{"formula": "Cd2Zn2Se3Te", "sg": "Pm", "xc": "PET-OMAD-S (machine-learned potential)", "volume [Å³ per atom]": 26.6}